First-principles data

Crystal & Space group & System & Method & Remark & Result \\
\hline
amorphous Al₂O₃ surface with an OH density of 7.2 nm⁻² & - & full inhibitor layer of methoxytrimethylsilane (bound by SiMe3(OMe) + H* → SiC3H9* + CH4O), 1.11 nm² cell, 2.7 molecules per nm² & r²SCAN+rVV10 & one patch of a glass that a learned potential made; sensitive to the site; the slab has a lower form; this layer may not form & highest occupied level of the slab relative to vacuum -6.46 eV; slab CBM position on the absolute (vacuum) energy scale -2.38 eV \\
Ru(0001) with a quarter monolayer of atomic oxygen adsorbed at hcp hollows in a (2×2) arrangement & - & surface Ru atom (bonded to 9 Ru, and to O of the adsorbate; 1.2 Å below the adsorbate-free surface's top heavy atom) beside the adsorbed product of the step MoO2Cl2 → MoO2Cl* + Cl*, coverage 0.99 per nm² & r²SCAN on r²SCAN+rVV10 geometries & the product may have lower forms & Bader atomic charge q(Ru) in the electronic ground state 0.15 e; Bader charge of Ru with the core hole (hole charge included) -0.15 e \\
gas-phase reaction AsMe2(NiPr2) → AsMe2 + NiPr2 & - & - & a collision-limit estimate on r²SCAN-D4//PBE0-D3(BJ) & not checked against measurements & log10 of the upper limit to the high-pressure-limit rate constant (s⁻¹) at 200 °C -2.1; log10 of the upper limit to the high-pressure-limit rate constant (s⁻¹) at 300 °C 1.7; log10 of the upper limit to the high-pressure-limit rate constant (s⁻¹) at 400 °C 4.4 \\
CH₃CH₂OH(ads) → CH₂CH₂OH(ads) + H(ads) on Mo(110) at a F precoverage of 10.7 nm⁻² & - & 1.12 nm² cell & harmonic transition-state theory on r²SCAN+rVV10//rev-vdW-DF2 & the same calculation in rev-vdW-DF2 missed its lab check on clean surfaces' barriers; the layer has a lower arrangement that the search missed; the layer rearranges into a higher form than its reference, and a lower one may exist; any barrier to entering the layer is left out & log10 γ (reaction probability per gas-phase collision with the surface, no blocking by the layer, 300 °C) -0.9 \\
gas-phase dissociative electron attachment e⁻ + InMe2(StBu) → InMe(StBu) + CH3⁻ & - & - & r²SCAN-D4//ωB97X-D3(BJ) & not checked against measurements & Eth (thermochemical, 0 K) 2.49 eV \\
amorphous In-Ga-Zn-O (In:Ga:Zn = 5:1:3) & - & In atom (bonded to 5 O and 1 H; to 5 O without the defect; 2.06 Å from the defect) at interstitial H (charge -1; as H on metal; nearest metals In at 1.8 Å, In at 2.1 Å, Zn at 2.3 Å, In at 3.2 Å and In at 3.3 Å) & HSE06 on r²SCAN geometries & such values missed their lab check, which had only other elements; a learned potential made the glass; usually not the lowest form at this charge; includes a lasting rearrangement of the glass & ¹¹⁵In quadrupolar coupling constant C_Q -142 MHz \\
CH₂NH₂* → CHNH₂* + H* on Ru/Si-terminated RuSi(110) with the CsCl structure & - & - & harmonic transition-state theory on rev-vdW-DF2 & this method missed its lab check on barriers & log₁₀ of the forward rate constant kf (s⁻¹) at 200 °C 5.8; log₁₀ of the forward rate constant kf (s⁻¹) at 300 °C 7.0; log₁₀ of the forward rate constant kf (s⁻¹) at 400 °C 7.8; base-10 logarithm of the per-site reverse rate constant in s⁻¹ at 300 °C and unit coverages 7.4 \\
Ni12 P7 Y2 & No. 174 & r2SCAN structure & r²SCAN with spin–orbit coupling + Boltzmann transport with a constant relaxation time & the same calculation in r2SCAN missed its lab check on Hall coefficients for a constant mean free path; so anisotropic that a polycrystal's value can lie far from the mean & ordinary Hall coefficient R0 at 295 K in a weak field parallel to a (negative for electron-like carriers) 2.31 ×10⁻¹⁰ m³/C; low-field ordinary Hall coefficient RH at 295 K for B ∥ c 2.96 ×10⁻¹⁰ m³/C; directional mean of the ordinary Hall coefficient for ωcτ ≪ 1 at 295 K (RH < 0 for electrons) 2.53 ×10⁻¹⁰ m³/C \\
gas-phase reaction YMeCl2 → YCl2 + Me & - & - & ωB97M(2)//PBE0-D3(BJ) & not checked against measurements & bond dissociation enthalpy at 298 K 277.0 kJ mol⁻¹ \\
otherwise H-covered 4H-SiC(000-1) with bilayer steps & - & reaction B(CH3)3(g) → B(CH3)2* + CH3* (dissociative adsorption; B(CH3)2 goes to the C atom and CH3 to the Si atom) at an atom of a step's edge and the lower terrace's nearest (bare Si and bare C), 2.62 nm² cell & r²SCAN+rVV10 & not checked against measurements & reaction energy from separated reactants to product -1.91 eV \\
trigonal YOF & - & point defect La_Y & DD-RSH-CAM & the carriers may be the host's own; less sure for a partly filled d or f shell; a charge may not be stable; the host's gap may be too wide & E(0/−1) - E_VBM 7.42 eV; E_CBM - E(0/−1) 1.10 eV \\
gaseous 1,2,4,5-C6H2F4 & - & name: 1,2,4,5-tetrafluorobenzene & ωB97X-D3(BJ) & - & Hirshfeld charge q(F) per atom -0.06 e; Hirshfeld charge on each C atom that bears no H 0.05 e; partial charge per CH group (Hirshfeld) 0.02 e \\
amorphous In-Ga-Zn oxide (In:Ga:Zn = 3:1:1) & - & O atom (bonded to 1 Ga and 2 Zn; to 1 In, 1 Ga and 2 Zn without the defect; 3.01 Å from the defect) at an O vacancy (charge 0; the missing O was bonded to 2 In and 1 Zn; nearest metals In at 1.7 Å, Zn at 1.8 Å, In at 1.9 Å, In at 3.3 Å and Zn at 3.3 Å) & r²SCAN & such values missed their lab check; a learned potential made the glass; it may ionize in a larger cell; includes a lasting rearrangement of the glass & ¹⁷O quadrupole coupling constant (C_Q) -3.81 MHz; EFG asymmetry parameter η 0.38 \\
the gas-phase dissociation Te(NH2)(NEtMe) → Te(NEtMe) + NH2 & - & - & PBE0-D3(BJ)//ωB97X-D3(BJ) & not checked against measurements & bond dissociation energy (BDE) at 0 K 2.13 eV \\
cleavage of free Sn(OAc)₂⁺ into Sn(OAc) and OAc with the charge remaining on Sn(OAc) & - & - & ωB97M-V//ωB97X-D3(BJ) & not checked against measurements & dissociation energy at 0 K 2.08 eV \\
Rh & Fm-3m & adsorbed atomic O on the (111) surface, unreconstructed, with the B step (close-packed, with a triangular microfacet), on the vicinal (332) surface with terraces 12.3 Å wide, one O per 8.0 Å of step, with O at the step, bonded to 2 Rh of the step's edge & GGA-PBEsol & - & Δz above the unrelaxed step-edge atoms 1.05 Å; lateral offset from the unrelaxed step edge toward the lower terrace 0.53 Å; nearest O–Rh separation 1.86 Å \\
aqueous oxidation of the Si-Si bond of Si(OH)-Si at a corner of a ten-atom cage cut from silicon and capped with H, as on a (111) face (a cluster model of silicon) by H2O2 & - & 3 further explicit waters, etchant at 1 mol/L, multistep oxidation & ωB97M-V/SMD//B3LYP-D4 & this method missed its lab check & activation free energy at 25 °C (largest rise from the reactants or any earlier minimum) 92.4 kJ mol⁻¹; log10 of the Eyring rate constant per bond (s⁻¹) at 25 °C and 1 M etchant -3.4; log k2 (Eyring, per bond, k2 in M⁻¹ s⁻¹, 25 °C, infinite dilution) -3.4 \\
isolated Pd adatom on one pseudomorphic Pd layer grown on W(110) & - & - & r²SCAN+rVV10 & the added element's arrangement is assumed & dTS(ad–Pd), shortest, lowest-barrier hop 2.55 Å; zTS − z_top(clean) for the lowest-barrier hop 2.09 Å; Bader charge at the transition state for the most favourable hop -0.16 e; unsigned Hirshfeld spin moment of the adatom in the transition state for the easiest hop 0.00 Bohr magnetons \\
m-HfO₂ & - & point defect Fe_Hf, net spin 4 μB at charge 0 and 5 μB at charge -1 & HISS & the spin is unsure; this method missed its lab check & E(0/−1) - E_VBM 0.86 eV; E_CBM - E(0/−1) 5.71 eV \\
amorphous In-Ga-Zn-O (In:Ga:Zn = 1:3:2) & - & Ga atom (bonded to 4 O at 1.83 to 1.87 Å), defect-free, quenched sample 7 & r²SCAN & such values missed their lab check; a learned potential made the glass & C_Q(⁷¹Ga) -8.6 MHz; EFG asymmetry parameter η 0.82 \\
amorphous In-Ga-O with In:Ga = 1:1 & - & O atom (bonded to 2 In and 1 Ga at 1.80 to 2.22 Å), defect-free, quenched sample 4 & r²SCAN with semicore states & such values missed their lab check; a learned potential made the glass & ¹⁷O quadrupole coupling constant (C_Q) 4.72 MHz \\
amorphous Si3N4 with 4.3 NH2 and 4.3 NH per nm² & - & reaction NH2* + CF3C2H4SH → C3H4F3S* + NH3, 1.16 nm² cell, gas at 10 Pa & transition-state theory on optB88-vdW//r²SCAN+rVV10 & r2SCAN+rVV10 missed its lab check on sticking probabilities; its edge-sharing tetrahedra may be unusually reactive; one patch of a glass that a learned potential made; the slab has a lower form & log10 of the net rate per site in s⁻¹ at 150 °C, for this reaction in the absence of competing ones -3.8; log10 of the net rate per site in s⁻¹ at 250 °C, for this reaction in the absence of competing ones -3.4; log10 of the net rate per site in s⁻¹ at 350 °C, for this reaction in the absence of competing ones -3.2; log10 of the net rate per site in s⁻¹ at 450 °C, for this reaction in the absence of competing ones -3.0 \\
amorphous In-Ga-Zn-O (In:Ga:Zn = 1:2:1) & - & In atom (bonded to 6 O; 2.25 Å from the defect) at an O vacancy holding one H (charge -1; as H on metal; the missing O was bonded to 1 In, 2 Ga and 1 Zn; nearest metals Ga at 1.8 Å, In at 2.0 Å, In at 2.2 Å, Zn at 2.5 Å and In at 3.2 Å) & r²SCAN & not checked against measurements; a learned potential made the glass; the structure isn't a minimum in HSE06; metals trap two of the electrons, and in HSE06 such forms are almost never as stable as charge +1; without the cell's charged background, about 0.2 eV higher per unit of positive charge; with the core hole its sign may differ & initial-state In 1s core-level binding energy shift relative to the In average in the defect-free film -0.12 eV; change in the atom's initial-state In 1s binding energy on introducing the defect 0.28 eV \\
Be5 Sc1 & No. 191 & r2SCAN structure & GGA-PBEsol & - & ⟨vF⟩ 6.27 ×10⁵ m/s \\
low quartz (SiO₂) & - & Ge_Si–N_O complex, charge 0, spin 1/2, about C1 symmetry, nucleus: O with 1 Si at 1.62 Å and 1 Ge at 1.73 Å, 2.85 Å from the atom with the most spin & r²SCAN on HSE06 geometries & - & electric quadrupole interaction constant eQV_zz/h of O-17 -6.16 MHz; Voronoi spin population of the atom 0.013 electrons \\
CF₃⁻ formation through loss of neutral NF₂ in DEA to gaseous CF₃NF₂ & - & parent molecule: pentafluoromethylamine & ωB97M-V//ωB97X-D3(BJ) & not checked against measurements & Eth (thermochemical, 0 K) 0.90 eV \\
an O vacancy with added 2 H near the interface of amorphous Al2O3 on amorphous In3GaZn2O8 & - & 0.4 Å into the amorphous In3GaZn2O8 from interface 1 & HSE & one site in one model; not checked against measurements & passivation energy gain relative to 2 free H atoms (positive = bound), for charge 0 both with and without the added atoms 5.27 eV \\
amorphous In-Ga-Zn-O (In:Ga:Zn = 1:3:6) & - & 84 O atoms, defect-free, quenched sample 1 & r²SCAN & not checked against measurements; a learned potential made the glass & site-averaged initial-state O 1s core-electron binding energy (CEBE) shift in the 1 In + 1 Ga + 2 Zn coordination environment (8 sites, zero at the mean of all O) 0.20 eV; O 1s XPS binding energy shift from the all-O average (initial-state approximation, mean of the 6 sites bonded to 1 In and 3 Zn) 0.16 eV; mean initial-state 1s binding energy of the 4 O atoms bound to 3 Zn minus that of all O atoms -0.76 eV; mean initial-state 1s binding energy of the 5 O atoms bound to 4 Zn minus that of all O atoms -0.14 eV \\
Si (Fd-3m) with Al on 0.781% of the Si sites (3.9×10²⁰ cm⁻³) & - & periodic array of neutral dopants, at the undoped r2SCAN lattice, no spin-orbit coupling & LAK on r²SCAN geometries & the same calculation in HSE06 missed its lab check & m_opt (pristine host, rigid-band model, equal hole density) 0.360 m0; bare plasma energy for the same number of holes in the rigid bands of the undoped host 1.22 eV \\
wurtzite AlN & P63mc & Na on Al's site, charge -2, no free-carrier scattering, averaged over directions & HSE06 (partly with r²SCAN force constants) + T-matrix and Boltzmann transport & the same calculation in r2SCAN missed its lab check on dopants that give free carriers; the defect's scattering is probably a little low & concentration of defects at which the phonon thermal conductivity at 300 K falls by 10% 7.1e+18 cm⁻³; concentration of defects at which the phonon thermal conductivity at 300 K falls by 50% 1.1e+20 cm⁻³ \\
gas-phase reaction TiI4 + SiH4 → TiHI3 + SiH3I & - & - & ωB97M-V//PBE0-D3(BJ) & not checked against measurements & ΔH^‡ at 298 K for one step, referenced to isolated reactants 108.3 kJ mol⁻¹; single-step Gibbs energy of the transition state relative to separated reactants at 298 K and 1 bar 149 kJ mol⁻¹; single-step Gibbs energy of the transition state relative to separated reactants at 500 K and 1 bar 178 kJ mol⁻¹; single-step Gibbs energy of the transition state relative to separated reactants at 700 K and 1 bar 206 kJ mol⁻¹ \\
the gas-phase reaction GaH2(NMe2) → GaH3 + MeN=CH2 & - & - & transition-state theory on CCSD(T)//PBE0-D3(BJ) & not checked against measurements & lg(k∞/s⁻¹) at T = 200 °C -4.8; lg(k∞/s⁻¹) at T = 300 °C -1.6; lg(k∞/s⁻¹) at T = 400 °C 0.7 \\